Calculated properties

Compound & Symmetry & Functional & Arithmetic mean of the Voigt and Reuss shear moduli [GPa] & Hill-averaged Young's modulus [GPa] & Stiffness matrix element C11 [GPa] & Stiffness matrix element C12 [GPa] & Stiffness matrix element C13 [GPa] \\
\hline
scandium gold oxide ScAuO2 & P63/mmc & PBEsol & 43.54 & 119.1 & 209.7 & 76.14 & 119.1 \\